Simulation summary

BaPb in Cmcm, axes c < a < b / r²SCAN + Boltzmann transport with electron-phonon scattering (remark: this method missed its lab check) / a-axis phonon-limited resistivity at 295 K 43.9 μΩ cm / b-axis phonon-limited resistivity at 295 K 199 μΩ cm / ρ_c(295 K), phonon-limited 30.0 μΩ cm / phonon-limited resistivity 3/Tr(σ) at 295 K 49.1 μΩ cm / electron mean free path λ at 295 K, from the ρλ product and the phonon-limited resistivity 11.4 nm